When BaAlGeN3 (space group Cc) is calculated with DFT-HSE06, the total magnetic moment per atom is 0.00 μB per atom.
We ran DFT-r2SCAN on Rb2LiScH6 (space group Fm-3m) and found that its total magnetic moment per atom is 0.00 μB per atom.